DFT results

PbHfO3/BaSn0.5Hf0.5O3 heterojunction on LaInO3(001) by a dielectric-dependent hybrid with spin–orbit coupling (remark: this method failed a lab check: barrier for electrons) → conduction band step from PbHfO3 to BaSn0.5Hf0.5O3 2.007 eV
β-In0.5Al1.5O3/β-Ga1.75Al0.25O3 heterojunction on β-Ga1.75Al0.25O3(001) by a dielectric-dependent hybrid with spin–orbit coupling → conduction band step from β-In0.5Al1.5O3 to β-Ga1.75Al0.25O3 -0.565 eV, computed bandgap of β-In0.5Al1.5O3 6.126 eV, computed bandgap of β-Ga1.75Al0.25O3 5.297 eV
MgSe/Hg0.6875Zn0.3125S0.75Se0.25 on InP(001) by HSE06 with spin–orbit coupling → conduction band step from MgSe to Hg0.6875Zn0.3125S0.75Se0.25 -1.869 eV, valence band step from Hg0.6875Zn0.3125S0.75Se0.25 to MgSe -0.842 eV, computed bandgap of MgSe 3.524 eV, computed bandgap of Hg0.6875Zn0.3125S0.75Se0.25 0.814 eV
Al0.9375Ga0.0625As0.5Sb0.5/GaSb heterojunction on GaSb(110) by HSE06 with spin–orbit coupling → conduction band step from Al0.9375Ga0.0625As0.5Sb0.5 to GaSb -0.178 eV, valence band step from GaSb to Al0.9375Ga0.0625As0.5Sb0.5 -0.581 eV, computed bandgap of Al0.9375Ga0.0625As0.5Sb0.5 1.352 eV, computed bandgap of GaSb 0.593 eV
InP0.1875As0.8125/InP0.3125As0.6875 heterojunction on InP0.3125As0.6875(001) by HSE06 with spin–orbit coupling → conduction band step from InP0.1875As0.8125 to InP0.3125As0.6875 0.055 eV, valence band step from InP0.3125As0.6875 to InP0.1875As0.8125 0.061 eV, computed bandgap of InP0.1875As0.8125 0.489 eV, computed bandgap of InP0.3125As0.6875 0.605 eV
Ga0.875Al0.125As/In0.125Ga0.875As0.1875P0.8125 heterojunction on GaAs(001) by HSE06 with spin–orbit coupling → conduction band step from Ga0.875Al0.125As to In0.125Ga0.875As0.1875P0.8125 0.157 eV, valence band step from In0.125Ga0.875As0.1875P0.8125 to Ga0.875Al0.125As 0.182 eV, computed bandgap of Ga0.875Al0.125As 1.439 eV, computed bandgap of In0.125Ga0.875As0.1875P0.8125 1.778 eV
Ge0.96875Si0.03125/Ga0.4375In0.5625P heterojunction on GaAs(110) by HSE06 with spin–orbit coupling (remark: this method failed a lab check: barrier for electrons) → conduction band step from Ge0.96875Si0.03125 to Ga0.4375In0.5625P 0.182 eV
Si0.78125Ge0.15625Sn0.0625/Ge heterojunction on Si0.5Ge0.5(001) by HSE06 with spin–orbit coupling → conduction band step from Si0.78125Ge0.15625Sn0.0625 to Ge 0.401 eV, valence band step from Ge to Si0.78125Ge0.15625Sn0.0625 -0.635 eV, computed bandgap of Si0.78125Ge0.15625Sn0.0625 0.915 eV, computed bandgap of Ge 0.681 eV